Computed values

compound; space group; case; theory; conduction band minimum below the vacuum level [eV]
ordered SnS0.2Se0.8; #139; (100) surface, 8.4 Å thick film; HISS; 3.73